Computed values

[DFT-r2SCAN] ordered Ga0.5Al1.5NAs (P3m1, No. 156), neutral antisite As on the Ga sublattice (As_Ga), periodic cell with 32 atoms: density of states within about 0.4 eV of the Fermi level = 0.092 states/eV per atom